Computed values

PBEsol on r²SCAN+rVV10 geometries run on anatase TiO2 supercell of 16 formula units with 1 V substituting for Ti and 1 N for O, minimum-energy configuration among those sampled, fully optimized, Pm symmetry, axes as in undistorted anatase, ordered a ≤ b (remark: not checked against measurements) finished: average Born effective charge of Ti along the a axis = 6.60 e, mean Born effective charge Z*bb of Ti = 6.39 e, mean Born effective charge Z*cc of Ti = 5.77 e, average Born effective charge of V along the a axis = 5.98 e, mean Born effective charge Z*bb of V = 5.25 e, mean Born effective charge Z*cc of V = 5.11 e
PBEsol on r²SCAN+rVV10 geometries run on superlattice of alternating (100) layers of anatase TiO2 and SnO2, 2 and 2 cation planes in turn, stress-free, space group Pmna, the ideal anatase cell's axes (remark: not checked against measurements) finished: average Born effective charge of Ti along the a axis = 5.12 e, mean Born effective charge Z*bb of Ti = 5.82 e, mean Born effective charge Z*cc of Ti = 5.41 e, average Born effective charge of Sn along the a axis = 4.98 e, mean Born effective charge Z*bb of Sn = 4.18 e, mean Born effective charge Z*cc of Sn = 4.17 e